Simulation summary

| Crystal | Symmetry | Case | Method | Remark | Result | lab value |
|---|---|---|---|---|---|---|
| (100) Pd2NiAu3Sn6 surface | C2/m, No. 12 | 10.8 Å film | r2SCAN | - | electron work function 4.3 eV | - |
| LaAgGeTe3 | P2_1/m, No. 11 | neutral Te monovacancy (VTe) (next to 1 Ag, 2 Ge and 3 La), 24-atom cell, from the pure elements | MS-PBEl | doubtful: it includes the strain energy of another functional's geometry | formation energy 2.2 eV | - |
| ordered Cd0.75Zn0.25S | P3m1, No. 156 | As substituting for S (AsS) (site 5 of 8), 1 in 24 | LDA | - | net spin magnetisation per cell 0.982 μB; highest spin magnetic moment among all atomic sites 0.474 μB | - |
| (11-20) K3Cl2I surface | P-3m1, No. 164 | 4.6 Å film | LDA | - | electron affinity (EA) 1.9 eV | - |
| Nb4Ru5Ir | P-1 | neutral Ir-on-Nb antisite (12-fold site), 30-atom cell, from the pure elements | BEEF-vdW | doubtful: it includes the strain energy of another functional's geometry | formation energy 0.6 eV | - |
| ordered Zr0.75Ti0.25O2 | Pm, No. 6 | - | HSE06 | - | mean atomic volume 14 Å3/atom | - |
| Mg3Zn4O7 | C2 | F substituting for O (site 3 of 4), 1 in 14 | SevenNet-l3i5 (machine-learned potential) | - | substitutional energy -0.3 eV | - |
| TiAu2Al | - | (110) thin film, about 9 Å thick | PBEsol | - | electron work function 4.4 eV | - |
| SrCa4Bi2O2 | Pmm2, No. 25 | - | PBEsol | - | polycrystalline longitudinal elastic wave velocity vl 4.250 km s⁻¹; polycrystalline shear wave velocity 2.459 km s⁻¹; Debye temperature derived from elastic moduli 279.5 K | - |
| (10-10) Sc2SbSe surface | R-3m, No. 166 | 10.2 Å film | PBEsol | - | mean NN distance 2.679 Å; z_max − z_min of the slab's atomic positions 9.404 Å; minimum nearest-neighbour distance 2.571 Å | - |
| Mg2GeO4 | Fd-3m, No. 227 | Be substituting for Mg (BeMg), 1 in 8 | PBE0 | - | calculated widest gap in the density of states around EF 5.529 eV; calculated E_LUMO − E_HOMO 5.529 eV | Mg2GeO4 (spinel, Fd-3m): optical gap = 5.1 eV (film, spectroscopic ellipsometry) |
| ordered Mg1.5Cd0.5SnO4 | C2/m, No. 12 | Sb substituting for Sn (SbSn), 1 in 4 | r2SCAN+D3(BJ) | doubtful: it includes the strain energy of another functional's geometry | substitutional energy 2.2 eV | - |
| W3Ta3Al2 | Pmm2, No. 25 | - | PBEsol | - | DOS near EF (about ±0.4 eV) 0.856 states/eV per atom; Hill-averaged shear modulus GH 91.47 GPa; Young's modulus E in the Hill approximation 241.8 GPa; maximum zone-centre vibrational frequency of the computational cell 335.2 1/cm; Poisson's ratio (Voigt–Reuss–Hill average) 0.322; polycrystalline longitudinal elastic wave velocity vl 4.842 km s⁻¹ | - |
| Ti4N | Cmmm | neutral Ti vacancy (15-fold site), 30-atom cell | r2SCAN+rVV10 | - | DOS near EF (about ±0.4 eV) 0.915 states/eV per atom | - |
| CaCu2O3 | Pmmn, No. 59 | Sc substituting for Cu (ScCu), 25% Sc | r2SCAN | - | a-axis lattice constant 4.125 Å; lattice constant c 3.499 Å; ⟨d⟩ from the doped site to its 4 NNs 2.064 Å; lattice volume change on a per-atom basis 3.570 % | - |
| In2GaP3 | Cm | Si substituting for P (site 1 of 6), 5.56% Si | vdW-DF-cx | - | calculated widest gap in the density of states around EF 0.724 eV; calculated E_LUMO − E_HOMO 0.000 eV | - |